First-principles data

1. ZrPtPdIn (F-43m), (110) surface, 6.9 Å film: GGA-PBEsol electron work function 4.2 eV
2. (100) intermetallic BaLaBi surface (I4/mmm), 7.4 Å film: r²SCAN+D4+SOC electron work function 2.5 eV